DFT results

formula & system & theory & remark & ⁶⁹Ga isotropic hyperfine coupling constant [MHz] & principal ⁶⁹Ga hyperfine coupling constant of smallest magnitude [MHz] & intermediate-magnitude principal value of the ⁶⁹Ga hyperfine tensor [MHz] & ⁶⁹Ga hyperfine principal value (largest in magnitude) [MHz] \\
\hline
In-Ga-O in the amorphous phase (In:Ga at. ratio 1:5) & Ga atom (neighbours O at 1.81, 1.86, 1.88 and 1.89 Å; nearest metal Ga at 3.04 Å; 4.7 Å from the defect) at an O vacancy (charge +1; the missing O was bonded to 3 Ga; nearest metals Ga at 1.5 Å, Ga at 2.4 Å, Ga at 2.7 Å, Ga at 2.8 Å and Ga at 3.1 Å) & LAK on r2SCAN geometries & not checked against measurements; a learned potential made the glass; it may ionize in a larger cell; the isotropic part lacks core polarization; this form is never the stable one in HSE06 & 191 & 187 & 188 & 199 \\
amorphous In-Ga-Zn-O (In:Ga:Zn = 1:2:1) & Ga atom (neighbours O at 1.81, 1.84 and 1.86 Å; nearest metal Zn at 2.86 Å; 3.18 Å from the defect) with the most spin in its sphere at an O vacancy holding one H (charge 0; as H on metal; the missing O was bonded to 1 In, 1 Ga and 1 Zn; nearest metals Ga at 1.8 Å, In at 2.1 Å, Zn at 2.5 Å, Ga at 2.9 Å and Zn at 3.1 Å) & r2SCAN & not checked against measurements; a learned potential made the glass; it may ionize in a larger cell; this method's Ga and In couplings were 30 to 70% too small in two measured radicals; the isotropic part lacks core polarization; this form is never the stable one in HSE06 & 1057 & 1002 & 1006 & 1165 \\
amorphous Ga-Zn oxide (Ga:Zn = 5:1) & Ga atom (neighbours O at 1.85, 1.92, 1.93, 1.98 and 2.02 Å; nearest metal Ga at 2.79 Å; 4.83 Å from the defect) at an O vacancy (charge +1; the missing O was bonded to 3 Ga and 1 Zn; nearest metals Ga at 1.6 Å, Ga at 1.9 Å, Zn at 2.6 Å, Ga at 2.8 Å and Ga at 3.6 Å) & r2SCAN & not checked against measurements; a learned potential made the glass; this method's Ga and In couplings were 30 to 70% too small in two measured radicals; the isotropic part lacks core polarization; this form is never the stable one in HSE06 & 16.2 & 15.3 & 15.3 & 17.9 \\
amorphous In-Ga-Zn-O (In:Ga:Zn = 1:3:6) & Ga atom (neighbours O at 1.80, 1.83, 1.86 and 1.93 Å; nearest metal Zn at 3.02 Å; 3.93 Å from the defect) at an O vacancy (charge +1; the missing O was bonded to 1 Ga and 3 Zn; nearest metals Zn at 1.7 Å, Zn at 1.7 Å, Zn at 2.5 Å, Ga at 2.8 Å and Zn at 3.1 Å) & LAK on r2SCAN geometries & not checked against measurements; a learned potential made the glass; the isotropic part lacks core polarization; this form is never the stable one in HSE06 & 43.1 & 41.5 & 41.7 & 46.1 \\
amorphous Ga-Zn oxide (Ga:Zn = 2:1) & Ga atom (neighbours O at 1.82, 1.88 and 1.94 Å; nearest metal Ga at 2.98 Å; 1.71 Å from the defect) with the most spin in its sphere at an O vacancy holding one H (charge 0; as H on metal; the missing O was bonded to 3 Ga; nearest metals Ga at 1.7 Å, Ga at 1.7 Å, Ga at 2.0 Å, Ga at 3.3 Å and Zn at 3.4 Å) & r2SCAN & not checked against measurements; a learned potential made the glass; this method's Ga and In couplings were 30 to 70% too small in two measured radicals; the isotropic part lacks core polarization; this form is never the stable one in HSE06 & 3059 & 2985 & 2987 & 3206 \\
Ga-Zn-O in the amorphous phase (Ga:Zn at. ratio 1:2) & Ga atom (neighbours O at 1.85, 1.93, 1.97 and 1.99 Å; H at 1.95 Å; nearest metal Zn at 2.90 Å; 1.95 Å from the defect) at interstitial H (charge 0; as H on metal; nearest metals Zn at 1.7 Å, Ga at 1.9 Å, Ga at 2.7 Å, Zn at 2.9 Å and Ga at 2.9 Å) & r2SCAN & a learned potential made the glass; the structure isn't a minimum in HSE06; this method's Ga and In couplings were 30 to 70% too small in two measured radicals; the isotropic part lacks core polarization; this form is never the stable one in HSE06 & -107 & -96.0 & -111 & -115 \\
InGaZnO4 (amorphous, low density, 5.53 g/cm³) & Ga atom (neighbours O at 1.82, 1.84 and 1.88 Å; nearest metal In at 3.09 Å; 1.93 Å from the defect) with the most spin in its sphere at an O vacancy (charge +1; the missing O was bonded to 2 In and 2 Ga; nearest metals Ga at 1.9 Å, In at 2.1 Å, Ga at 2.5 Å, In at 2.6 Å and Ga at 3.4 Å) & HSE06 on r2SCAN geometries & not checked against measurements; a learned potential made the glass; this method's Ga and In couplings were 30 to 70% too small in two measured radicals; the isotropic part lacks core polarization; this form is never the stable one in HSE06 & 1503 & 1439 & 1440 & 1632 \\
amorphous In-Ga-Zn oxide (In:Ga:Zn = 3:2:1) & Ga atom (neighbours O at 1.84, 1.84 and 1.86 Å; nearest metal In at 2.87 Å; 1.82 Å from the defect) with the most spin in its sphere at an O vacancy (charge +1; the missing O was bonded to 3 In and 1 Ga; nearest metals Ga at 1.8 Å, In at 2.3 Å, In at 2.6 Å, In at 2.7 Å and In at 3.7 Å) & HSE06 on r2SCAN geometries & not checked against measurements; a learned potential made the glass; this method's Ga and In couplings were 30 to 70% too small in two measured radicals; the isotropic part lacks core polarization; this form is never the stable one in HSE06 & 1843 & 1781 & 1782 & 1966 \\
amorphous Ga2O3 & Ga atom (neighbours O at 1.82, 1.84, 1.88 and 1.88 Å; nearest metal Ga at 3.11 Å; 4.18 Å from the defect) at an O vacancy (charge +1; the missing O was bonded to 3 Ga; nearest metals Ga at 1.7 Å, Ga at 2.5 Å, Ga at 2.6 Å, Ga at 3.6 Å and Ga at 3.6 Å) & LAK on r2SCAN geometries & not checked against measurements; a learned potential made the glass; the isotropic part lacks core polarization; this form is never the stable one in HSE06 & 75.5 & 72.6 & 72.9 & 81.1 \\
amorphous In-Ga-Zn-O (In:Ga:Zn = 1:4:1) & Ga atom (neighbours O at 1.87, 1.88, 1.91 and 1.93 Å; nearest metal In at 2.76 Å; 2.37 Å from the defect) at an O vacancy (charge +1; the missing O was bonded to 1 In, 2 Ga and 1 Zn; nearest metals In at 2.1 Å, Ga at 2.4 Å, Zn at 2.6 Å, Ga at 2.8 Å and Zn at 3.2 Å) & r2SCAN & not checked against measurements; a learned potential made the glass; this method's Ga and In couplings were 30 to 70% too small in two measured radicals; the isotropic part lacks core polarization; this form is never the stable one in HSE06 & 338 & 313 & 319 & 382 \\
Ga-Zn-O in the amorphous phase (Ga:Zn at. ratio 1:1) & Ga atom (neighbours O at 1.83, 1.83, 1.84 and 1.88 Å; nearest metal Zn at 2.95 Å; 4.49 Å from the defect) at an O vacancy (charge +1; the missing O was bonded to 2 Ga and 1 Zn; nearest metals Zn at 1.5 Å, Ga at 1.8 Å, Ga at 3.0 Å, Ga at 3.1 Å and Ga at 3.3 Å) & HSE06 on r2SCAN geometries & not checked against measurements; a learned potential made the glass; this method's Ga and In couplings were 30 to 70% too small in two measured radicals; the isotropic part lacks core polarization; this form is never the stable one in HSE06 & 52.1 & 48.0 & 48.9 & 59.4 \\
amorphous In-Ga-Zn-O (In:Ga:Zn = 2:1:3) & Ga atom (neighbours O at 1.78, 1.84 and 1.91 Å; nearest metal In at 3.01 Å; 2.72 Å from the defect) with the most spin in its sphere at an O vacancy (charge +1; the missing O was bonded to 2 In, 1 Ga and 1 Zn; nearest metals In at 2.4 Å, In at 2.4 Å, Zn at 2.5 Å, Ga at 2.7 Å and Ga at 3.2 Å) & r2SCAN & not checked against measurements; a learned potential made the glass; it may ionize in a larger cell; this method's Ga and In couplings were 30 to 70% too small in two measured radicals; the isotropic part lacks core polarization; this form is never the stable one in HSE06 & 833 & 787 & 795 & 918 \\
amorphous In-Ga-Zn-O (In:Ga:Zn = 1:3:2) & Ga atom (neighbours O at 1.79, 1.82, 1.85 and 1.89 Å; nearest metal Ga at 3.08 Å; 3.15 Å from the defect) at interstitial H (charge 0; as H on metal; nearest metals Zn at 1.8 Å, Ga at 2.4 Å, Ga at 2.6 Å, Ga at 3.1 Å and Ga at 3.3 Å) & r2SCAN & a learned potential made the glass; this method's Ga and In couplings were 30 to 70% too small in two measured radicals; the isotropic part lacks core polarization; this form is never the stable one in HSE06 & -23.5 & -21.8 & -23.9 & -24.9 \\
amorphous In-Ga-Zn-O (In:Ga:Zn = 2:3:1) & Ga atom (neighbours O at 1.78, 1.82 and 1.91 Å; nearest metal In at 3.09 Å; 1.77 Å from the defect) at an O vacancy (charge +1; the missing O was bonded to 2 In and 1 Ga; nearest metals In at 1.7 Å, Ga at 1.8 Å, In at 2.5 Å, Ga at 2.9 Å and Zn at 3.0 Å) & LAK on r2SCAN geometries & not checked against measurements; a learned potential made the glass; the isotropic part lacks core polarization; this form is never the stable one in HSE06 & 697 & 641 & 646 & 805 \\
Ga-Zn-O in the amorphous phase (Ga:Zn at. ratio 1:5) & Ga atom (neighbours O at 1.80, 1.82, 1.83 and 1.93 Å; nearest metal Zn at 3.00 Å; 4.48 Å from the defect) at an O vacancy (charge +1; the missing O was bonded to 5 Zn; nearest metals Zn at 2.2 Å, Zn at 2.2 Å, Zn at 2.3 Å, Zn at 2.4 Å and Zn at 2.7 Å) & HSE06 on r2SCAN geometries & not checked against measurements; a learned potential made the glass; it may ionize in a larger cell; this method's Ga and In couplings were 30 to 70% too small in two measured radicals; the isotropic part lacks core polarization; this form is never the stable one in HSE06 & 45.9 & 42.8 & 43.1 & 51.9 \\
amorphous In-Ga oxide (In:Ga = 1:2) & Ga atom (neighbours O at 1.81, 1.85 and 1.89 Å; nearest metal Ga at 2.86 Å; 1.91 Å from the defect) with the most spin in its sphere at an O vacancy (charge +1; the missing O was bonded to 2 In and 1 Ga; nearest metals Ga at 1.9 Å, In at 2.1 Å, In at 2.7 Å, Ga at 3.5 Å and Ga at 3.5 Å) & r2SCAN & not checked against measurements; a learned potential made the glass; this method's Ga and In couplings were 30 to 70% too small in two measured radicals; the isotropic part lacks core polarization; this form is never the stable one in HSE06 & 1261 & 1201 & 1202 & 1381 \\